Computed values

H12Si108 model of a-Si:H with 10% H, reaction Si-Si + H2 → Si-H + H-Si of one molecule with one Si-Si bond, one bond picked for low ETS, r = 2.34 Å, attacked Si coordination: 4 Si, leaving Si coordination: 4 Si at 93°/104°/139° to the bond by r²SCAN+rVV10 (remark: this method missed its lab check on reaction energies; a learned potential made the glass; some cells of the glass have a lower form) -> reaction energy relative to the gas-phase molecule and the pristine glass (negative = exothermic) 0.19 eV
isolated slab with 8 metal-atom layers built from bulk P21/c HfO2 in the (110) orientation, 4 H2O adsorbed on each surface per 38 Å² cell by one-shot HSE06 on r²SCAN+rVV10 orbitals and geometries (remark: not checked against measurements; some molecules are loosely bound and turn easily; sensitive to the arrangement of H; the k-mesh can miss a band edge) -> χ (bulk CBM, two-surface average) 1.67 eV
the aqueous cleavage of the Ga-N bond of Ga(OH)2(H2O)-NH2 (a cluster model of GaN) by OH⁻, 3 further explicit waters, etchant at 1 mol/L, hydrolysis by ωB97M-V/C-PCM//B3LYP-D4 (remark: this method missed its lab check; includes the metal's uptake of water; the metal may hold too few waters) -> G_rel of the reactant complex (RC) at 25 °C, with the infinitely separated reactants set to zero -11.2 kJ mol⁻¹, activation free energy ΔG‡ for breaking the Ga-N bond at 25 °C (referenced to infinitely separated reactants) -15.2 kJ mol⁻¹, ΔGPC relative to isolated reactants (T = 25 °C) -24.6 kJ mol⁻¹
TiN(111)/o-Hf0.5Zr0.5O2/TiN(111) heterostructure with extra O at an areal density of 5.6 nm⁻², O atom (bonded to 2 Zr at 2.12 to 2.17 Å and 2 Hf at 2.12 to 2.27 Å; 2.9 Å from the defect's centre; 4.3 Å into the orthorhombic Hf0.5Zr0.5O2 from the electrode's outer plane that the polarization points towards) at interstitial C (1.4 Å outside the electrode's outer plane that the polarization points towards) in a stack by DFT-r2SCAN (remark: one small model of the interface; the oxide has a head-to-head domain wall; includes a wider rearrangement of the stack) -> Bader partial charge q of oxygen (ground state) -1.35 e
α-Al2O3 in R-3c, #167, Fe_Al center, charge 0, spin 5/2, about C3 symmetry, nucleus: Al with 6 O at 1.85 to 1.98 Å, 3.47 Å from the atom with the most spin, mean of 3 alike by DFT-HSE06 (remark: the sign means little, as η is near 1) -> ²⁷Al quadrupolar coupling constant 2.27 MHz, electric field gradient asymmetry parameter 0.96
In-Ga-O in the amorphous phase (In:Ga at. ratio 1:5), O atom (bonded to 1 In and 2 Ga; 2.39 Å from the defect) at interstitial H (charge -1; as a hydroxyl; nearest metals Ga at 2.4 Å, Ga at 2.4 Å, In at 2.5 Å, In at 2.6 Å and Ga at 3.0 Å) by DFT-r2SCAN (remark: not checked against measurements; a learned potential made the glass; metals trap two of the electrons, and in HSE06 such forms are almost never as stable as charge +1; without the cell's charged background, about 0.2 eV higher per unit of positive charge; with the core hole its sign may differ) -> initial-state contribution to the O 1s binding energy shift from the average over O atoms in the defect-free film -0.12 eV, ΔEB(O 1s, initial state) with respect to the same site in the defect-free cell -0.44 eV
Langmuir–Hinshelwood step Al(CH3)3Cl* + WCl5* → Al(CH3)2Cl* + W(CH3)Cl5* on W(110) by harmonic transition-state theory on r²SCAN+rVV10//rev-vdW-DF2 (remark: the same calculation in rev-vdW-DF2 missed its lab check on barriers; a bond is so stretched that an adsorbate may be little more than its pieces; the path may not begin at the reactant's pose; only an estimate, as no saddle converged) -> log10 of the site-normalized forward rate constant in s⁻¹ at unit coverages, 200 °C -21.0, log10 of the site-normalized forward rate constant in s⁻¹ at unit coverages, 300 °C -14.9, log10 of the site-normalized forward rate constant in s⁻¹ at unit coverages, 400 °C -10.6
first intermediate in the aqueous cleavage of the Si-O bond of Si(OSiH3)2(CH3)-OSiH3 (a cluster model of a low-k organosilicate) by water, 3 further explicit waters, in pure water, associative path; at this point: adduct by ωB97M-V/SMD//B3LYP-D4 -> Wiberg bond order (WBO) of the silicon–oxygen bond to the leaving group 0.51, q_IAO(central Si) 1.77 e, partial charge on the leaving oxygen from intrinsic atomic orbital analysis -1.01 e
reaction AlH2(Me-amd)* → AlH(Me-amd)* + H* on Al-terminated θ-CuAl2(001), Me-amd: N,N'-dimethylacetamidinate by optB88-vdW//rev-vdW-DF2 (remark: this method puts whole depositions too far uphill) -> ΔEr (each adsorbed species calculated separately) 0.16 eV
amorphous 1:2:1 indium-gallium-zinc oxide, Zn atom (neighbours O at 1.92, 1.94, 1.97 and 2.02 Å; nearest metal Zn at 2.93 Å; 4.67 Å from the defect) at an O vacancy (charge +1; the missing O was bonded to 3 Ga; nearest metals Ga at 1.7 Å, Ga at 2.7 Å, Ga at 3.2 Å, Zn at 3.3 Å and Zn at 3.4 Å) by LAK on r²SCAN geometries (remark: a learned potential made the glass; this form is never the stable one in HSE06) -> atomic s spin population ρs in the PAW sphere 0.003 electrons, p spin population ρp inside the atom's PAW sphere 0.003 electrons, d spin density integrated over the atom's PAW sphere 0.001 electrons
NbAl3 in I4/mmm, #139, F_i center, tetragonal D0_22-ordered, space group I4/mmm (No. 139) by LAK + defect scattering theory (remark: not checked against measurements; only the initial slope, as a whole at.% may add far less; may not be converged with the cell's size) -> direction-averaged residual resistivity per atomic percent in the dilute limit 39.0 μΩ cm per at.%
Si–C bond cleavage in Si(OH)3-CH2SiH3 (SiC or SiCO cluster model) via acid hydrolysis with H3O⁺ in water, no further explicit waters, etchant at 1 mol/L, direct path with no adduct by ωB97M-V/SMD//B3LYP-D4 (remark: this method missed its lab check; with so few waters the separated reactants lie too high, so the etchant seems too reactive) -> electronic energy of the reactant complex relative to the isolated reactants -42.3 kJ mol⁻¹, electronic energy of the first transition state relative to the separated reactants (H transfer) 88.9 kJ/mol, electronic energy of the intermediate relative to the separated reactants (with the bond whole) 55.2 kJ/mol, electronic energy of the second transition state relative to the separated reactants (Si-O forms and Si-C breaks) 60.9 kJ/mol, product complex (PC) electronic energy relative to infinitely separated reactants -65.1 kJ mol⁻¹
wurtzite-structure ZnO with 33.3% of its cation sites occupied by Mg, (0001) film, 0% biaxial strain, one Zn32Mg16O48 SQS, single-domain by r²SCAN+rVV10 (remark: not checked against measurements) -> second-order elastic constant C11 208 GPa, second-order elastic constant C12 124 GPa, second-order elastic constant C13 110 GPa, second-order elastic constant C33 197 GPa, second-order elastic constant C44 43 GPa
gas-phase reaction BiCl2(NHMe) → BiCl2 + NHMe by a collision-limit estimate on r²SCAN-D4//PBE0-D3(BJ) (remark: not checked against measurements) -> upper limit of log10 k∞ (k∞ in s⁻¹) at 200 °C -2.7, upper limit of log10 k∞ (k∞ in s⁻¹) at 300 °C 1.0, upper limit of log10 k∞ (k∞ in s⁻¹) at 400 °C 3.7
α-AlF3(01-12), five-coordinated site, reaction Al* + 3 F* + 3 Ga(NMe2)3(g) → Al vacancy + Al(NMe2)3(g) + 3 GaF(NMe2)2(g) at a top Al atom (originally bonded to 5 F), cell area 1.92 nm² by r²SCAN+rVV10 (remark: this method missed its lab check on which materials etch) -> total reaction energy per atom removed 6.67 eV
Nb-doped 2H-WSe2 (P63/mmc) with 3.12% of W sites substituted (5.0×10²⁰ cm⁻³), non-SOC calculation, bulk layered phase, ordered array of charge-neutral dopants, undoped lattice constants from r2SCAN+rVV10 by TASK on r²SCAN+rVV10 geometries (remark: not checked against measurements) -> band velocity renormalization v/v_undoped at the Fermi surface (corrected for Brillouin-zone folding) 0.98, unfolded spectral weight at the Fermi level 79 %, Nb-derived fraction of the band at the Fermi level EF 6.5 %, site-projected band weight at the Fermi surface (replaced atom, before doping) 2.3 %
fluorinated beta-Ga2O3(010), 11.6 F/nm², top Ga atom (originally bonded to 3 F and 2 O) carrying 2 py (py = pyridine), cell area 1.37 nm² by r²SCAN+rVV10 (remark: a state may be metastable; crowded by its periodic images; the surface is metastable, as it has a lower form) -> Bader atomic charge of Ga 1.98 e, total Bader charge on the ligands 0.47 e, distance the Ga atom is displaced outwards 1.42 Å, shortest gallium–surface bond length 1.80 Å, number of surface bonds retained by the Ga atom 3
amorphous HfO2 between TiN(001) electrodes with 5.2 more O per nm², Hf atom (bonded to 6 O at 1.96 to 2.54 Å; 2.6 Å from the defect's centre; 5.5 Å into the amorphous HfO2 from the electrode's outer plane) at an O vacancy (4.2 Å into the amorphous HfO2 from the electrode's outer plane) in a stack by PBEsol ΔSCF on r²SCAN geometries (remark: atoms' shifts narrowly missed their lab check; one small model of the interface; the stack has a lower, rebuilt form; includes a wider rearrangement of the stack; atoms move off their sites; the defect has rebonded away from its first site; the oxide's binding energies are probably too high) -> Hf 4f binding energy relative to gas-phase HfF4 (solid referenced to the Fermi level, gas to the vacuum level) -8.60 eV
amorphous Ta2O5 with 4.7 OH per nm², tetrakis(dimethylamido)hafnium adsorbed on a full inhibitor layer of acetic acid (bound by AcOH + OH* → C2H3O2* + H2O; 3.9 per nm²), less one molecule per cell,, 1.27 nm² cell by transition-state theory on r²SCAN+rVV10 (remark: not checked against measurements; one patch of a glass that a learned potential made; the slab has a lower form; with estimated vibrations) -> Ea(molecular desorption, 250 °C) in the Arrhenius rate law 1.25 eV, log10 of the prefactor of molecular desorption in s⁻¹ at 250 °C 23.7, log10 k_des (k_des in s⁻¹) for desorption of the intact molecule at 150 °C 8.8, log10 k_des (k_des in s⁻¹) for desorption of the intact molecule at 250 °C 11.7
oxygen vacancy near the a-SiO2/a-InGaZnO4 interface (model 2), d = 0.5 Å from interface 2 into a-InGaZnO4, first shell 2 In / 1 Si by DFT-HSE06 (remark: one site in one model; a metastable level; the glass itself may hold the carrier; this method missed its lab check; includes rebonding) -> vertical CTL (0 → +1) referenced to the VBM of a-InGaZnO4 0.03 eV, Franck-Condon relaxation energy in charge state +1 after the vertical transition from 0 1.76 eV, mass-weighted structural difference between the equilibrium geometries in charge states +1 and 0 15.1 amu^½ Å
the reaction NbH3Cp2* → NbH3(Cp)* + (Cp)* on Si-terminated NbSi2(10-12) by rev-vdW-DF2 (remark: this method missed its lab check) -> intrinsic activation energy of the surface step, from the adsorbed reactant 0.37 eV, ETS − E(gas-phase reactant) -1.13 eV
insertion reaction Ta(CH3)3Cl2 + SiH2 → Ta(SiH2CH3)(CH3)2Cl2 in the gas phase by PW6B95-D3(BJ)//ωB97X-D3(BJ) (remark: the same calculation in ωB97M-V missed its lab check on transition metals' reaction enthalpies) -> enthalpy change of the reaction at 298 K -236.8 kJ mol⁻¹
a single Mo adatom on Cu(111) under 1.5% of biaxial tension by r²SCAN+rVV10 -> nearest Cu neighbor distance at the minimum-energy binding site 2.58 Å, Δz from the clean surface's topmost atom, at the most stable binding site 2.07 Å, Bader charge at the most stable site 0.39 e, Hirshfeld spin moment (absolute value) of the adsorbed atom at its global-minimum adsorption site 4.27 Bohr magnetons, ΔE_hcp-fcc 0.013 eV
amorphous 2:1:1 indium-gallium-zinc oxide, O atom (bonded to 3 In and 1 Ga; 2.87 Å from the defect) at an O vacancy holding one H (charge +1; as H on metal; the missing O was bonded to 1 In, 1 Ga and 1 Zn; nearest metals Ga at 1.8 Å, In at 2.3 Å, Zn at 2.6 Å, Ga at 3.3 Å and Zn at 3.5 Å) by HSE06 on r²SCAN geometries (remark: such values missed their lab check; a learned potential made the glass) -> ¹⁷O quadrupolar coupling constant C_Q 1.93 MHz